First-principles data

formula  case  theory  mean bond length d_av of Zr away from the domain wall [angstrom]  ⟨d(Zr)⟩ at the DW [angstrom]  avg. Zr bond length, DW migration TS [angstrom]
(010) 180° DW in polar Pca21-phase ZrO2  with the tetragonal pattern reversed and the polar layers in register, which is locally Pbca, at -1% biaxial strain across the polar axis  r2SCAN+rVV10  2.151  2.149  2.139